Calculated properties

CuHg$_{2}$GaSe$_{4}$ [I$\bar{4}$], (110)-oriented surface, terminated by Se over CuHg by r2SCAN+rVV10 => WF 5.25 eV